rhombohedral Ga<sub>3</sub>ScS<sub>6</sub> in R3 | GLLB-SC | band gap calculated with the GLLB-SC functional 2.17 eV
ZnCaSi<sub>2</sub>O<sub>6</sub> clinopyroxene | GLLB-SC | band gap calculated with the GLLB-SC functional 7.34 eV
ilmenite-type ZnTiO3 in R-3 | GLLB-SC | band gap calculated with the GLLB-SC functional 5.19 eV [experiment: band gap 3.1 eV]